Simulation summary

| crystal | system | theory | remark | change in adsorption energy from the clean surface (positive if weaker) [eV] |
|---|---|---|---|---|
| SiH4 adsorbed on Si-terminated MnP-type RhSi(011) (axes b < a < c) precovered with 4.4 PF3 per nm² | 1.58 nm² of surface per periodic cell | RPBE//rev-vdW-DF2 | the same calculation in rev-vdW-DF2 missed its lab check on clean surfaces; an adsorbed state may be short-lived; it may split as it lands; it binds differently on the clean surface | -0.01 |
| adsorbed CH₃OH on Ru(0001) bearing 1.3 preadsorbed 2,4-dimethylpentadienyl (dmpd) groups per nm² | 1.59 nm² cell, dmpd: 2,4-dimethylpentadienyl | rev-vdW-DF2 | this method missed its lab check on clean surfaces; the clean surface's cell may differ in width | 0.13 |